gaseous ReCp(vtms)(CO)2 (vtms: vinyltrimethylsilane) was studied in PBE0-D3(BJ), where its shortest Re-C bond length (center to ligand) equals 1.884 Å, its largest Re-C separation between central Re and a ligand C equals 2.338 Å, its q(Re) of the central atom, IAO equals 0.67 e and its atoms-in-molecules (AIM) charge of the central Re atom equals 1.22 e.
Within PBE0-D3(BJ), gaseous ReCp(CO)2(NMe3) is found to have a shortest Re-C bond length (center to ligand) of 1.880 Å, a largest Re-C separation between central Re and a ligand C of 2.325 Å, a d(Re-N), centre to ligand of 2.239 Å, a q(Re) of the central atom, IAO of 0.56 e and an atoms-in-molecules (AIM) charge of the central Re atom of 1.18 e.